First-principles data

ordered PbTe₀.₅S₀.₅ (space group R-3m) by r²SCAN+rVV10 shifted to the HSE06 gap → static index of refraction (electronic only) 4.18, optical dielectric constant 17.5, refractive index at a wavelength of 589 nm 6.02, long-wavelength birefringence 0.034, birefringence (λ = 589 nm) 0.429, direct absorption edge (α = 1 μm⁻¹) 1.24 eV
MnRu4Ga3 (space group I4/mmm) by r2SCAN → Ga 4p electron count per atom (filled states) 2.1, Ga 4p-band center vs. E_F (occupied states) -3.83 eV